crystal; symmetry; system; method; remark; result
monoclinic SbTeBr; C2/m; Bi substitutional on Te, on 1 of 12 sublattice sites; M11; doubtful; "cell spin magnetic moment 0.000 μ_B; maximum spin magnetic moment on a single atom 0.000 μ_B"
LiLa2FeO6; R-3; Ta substituting for La, 1 in 8; r²SCAN+rVV10; not the ground state; "cell spin magnetic moment 14 μ_B; maximum spin magnetic moment on a single atom 2.955 μ_B"
monoclinic Lu2GeSiO7; Cm; neutral Lu-site vacancy, 33 atoms per supercell; r2SCAN; doubtful; "cell spin magnetic moment 1 μ_B; maximum spin magnetic moment on a single atom 0.597 μ_B"
monoclinic Y2SiMoO8; C2; neutral antisite Mo on the Y sublattice (site 1 of 2), 24 atoms per supercell; PBEsol; doubtful: it relaxed to a cell whose proportions differ from the given one's by over 8%; "cell spin magnetic moment 3 μ_B; maximum spin magnetic moment on a single atom 1.759 μ_B"
orthorhombic CaAgAsO4; Cmcm; Si substitutional on As, on 1 of 4 sublattice sites; PBEsol; doubtful; "cell spin magnetic moment 0.131 μ_B; maximum spin magnetic moment on a single atom 0.023 μ_B"
orthorhombic TaVO5; Pnma; Re substitutional on Ta, on 1 of 4 sublattice sites; r2SCAN; -; cell spin magnetic moment 2 μ_B
C-type lutetium pyrosilicate; -; Ta substitutional on Lu, on 1 of 6 sublattice sites; r²SCAN+D3(BJ); -; "cell spin magnetic moment 2 μ_B; maximum spin magnetic moment on a single atom 1.031 μ_B"
epsilon-molybdenum trioxide; -; Bi substitutional on Mo, on 1 of 8 sublattice sites; SOGGA11; -; "cell spin magnetic moment 1 μ_B; maximum spin magnetic moment on a single atom 0.738 μ_B"
orthorhombic Ba3CaSe4; Cmmm; Sb substitutional on Se (next to 5 Ba and 1 Ca), on 1 of 16 sublattice sites; r2SCAN; -; cell spin magnetic moment 1 μ_B
hexagonal tungsten trioxide; P6_3cm; N substitutional on O (next to 1 W), on 1 of 18 sublattice sites; AM05; -; "cell spin magnetic moment 1 μ_B; maximum spin magnetic moment on a single atom 0.670 μ_B"
triclinic K6CuSi2O8; P-1; S substitutional on O (site 3 of 4), 12.5% S doping; PBEsol; -; "cell spin magnetic moment 1 μ_B; maximum spin magnetic moment on a single atom 0.488 μ_B"
orthorhombic Ga8As5Sb3; Pmm2; neutral antisite As on the Ga sublattice (site 1 of 6), 32 atoms per supercell; HSE06; doubtful; "cell spin magnetic moment 0.250 μ_B; maximum spin magnetic moment on a single atom 0.038 μ_B"
Cu2ZnI4; P-42m; neutral Cu interstitial, 28-atom cell; PBEsol+D3(BJ); -; "cell spin magnetic moment 0.926 μ_B; maximum spin magnetic moment on a single atom 0.175 μ_B"
Ga2SeS; -; neutral Se-on-Ga antisite (next to 1 Ga, 1 S and 2 Se) in a sheet, 32-atom cell; r2SCAN; -; "cell spin magnetic moment 1 μ_B; maximum spin magnetic moment on a single atom 0.386 μ_B"
epsilon-InSe; P-6m2; Rh substituting for In (site 2 of 2), 1 in 16; r2SCAN; doubtful; "cell spin magnetic moment 0.222 μ_B; maximum spin magnetic moment on a single atom 0.142 μ_B"
trigonal potassium bismuth sulfide; P-3m1; neutral Bi-site vacancy, 36 atoms per supercell; TASK; doubtful; cell spin magnetic moment 2.922 μ_B
KCN6O2; P-1; B substituting for C, 1 in 4; r2SCAN; -; "cell spin magnetic moment 1 μ_B; maximum spin magnetic moment on a single atom 0.147 μ_B"
Sr3MgV2O9; P-3m1; Si substituting for V, 1 in 6; PBEsol; -; "cell spin magnetic moment 1 μ_B; maximum spin magnetic moment on a single atom 0.113 μ_B"
stannite-type Cu2HgSiTe4; -; Ta substitutional on Hg, on 1 of 5 sublattice sites; r2SCAN; doubtful: a missing or small moment may come from starting with too little spin, or none; "cell spin magnetic moment 0.500 μ_B; maximum spin magnetic moment on a single atom 0.403 μ_B"
cubic K2NiPbN6O12; Fm-3; Se substitutional on N, on 1 of 12 sublattice sites; r2SCAN; -; "cell spin magnetic moment 3 μ_B; maximum spin magnetic moment on a single atom 1.519 μ_B"
rhombohedral Sn3GeSi6; R3m; In substitutional on Sn (site 2 of 3), on 1 of 12 sublattice sites; PBEsol; doubtful; "cell spin magnetic moment 0.317 μ_B; maximum spin magnetic moment on a single atom 0.020 μ_B"
alpha-triphosphorus pentanitride; C2/c; Se substitutional on N (site 3 of 3), on 1 of 30 sublattice sites; PBEsol; -; "cell spin magnetic moment 1 μ_B; maximum spin magnetic moment on a single atom 0.088 μ_B"
sodalite-type tetracalcium trialuminate; -; Sb substitutional on Ca, on 1 of 8 sublattice sites; LDA; -; "cell spin magnetic moment 0.999 μ_B; maximum spin magnetic moment on a single atom 0.276 μ_B"
double perovskite Ba2LuBiO6; -; neutral Ba-site vacancy, 30 atoms per supercell; r2SCAN; -; "cell spin magnetic moment 2 μ_B; maximum spin magnetic moment on a single atom 0.149 μ_B"